First-principles data

Calculations on the bimolecular oxidative-addition reaction between PtCl2(CO)(g) and SiH2Cl2(g) producing Pt(SiH2Cl)Cl3(CO)(g) with transition-state theory with Eckart tunneling on PBE0-D3(BJ)//ωB97X-D3(BJ) (remark: the same calculation in ωB97M-V missed its lab check on rates; part of the path wasn't followed, so the barrier may be higher; overstated, as the saddle lies below the reactants; may be far slower at low pressure) yield a common logarithm of the high-pressure limiting rate coefficient in cm³ molecule⁻¹ s⁻¹ at 100 °C of -12.4, a common logarithm of the high-pressure limiting rate coefficient in cm³ molecule⁻¹ s⁻¹ at 200 °C of -13.0, a common logarithm of the high-pressure limiting rate coefficient in cm³ molecule⁻¹ s⁻¹ at 300 °C of -13.4 and a common logarithm of the high-pressure limiting rate coefficient in cm³ molecule⁻¹ s⁻¹ at 400 °C of -13.7.
With transition-state theory with Eckart tunneling on PW6B95-D3(BJ)//ωB97X-D3(BJ), we obtain for the reaction MoOCl4(g) + Si2Cl6(g) → MoO(SiCl3)Cl3(g) + SiCl4(g) (remark: not checked against measurements) a common logarithm of the high-pressure limiting rate coefficient in cm³ molecule⁻¹ s⁻¹ at 100 °C of -39.4, a common logarithm of the high-pressure limiting rate coefficient in cm³ molecule⁻¹ s⁻¹ at 200 °C of -34.4, a common logarithm of the high-pressure limiting rate coefficient in cm³ molecule⁻¹ s⁻¹ at 300 °C of -31.1 and a common logarithm of the high-pressure limiting rate coefficient in cm³ molecule⁻¹ s⁻¹ at 400 °C of -28.8.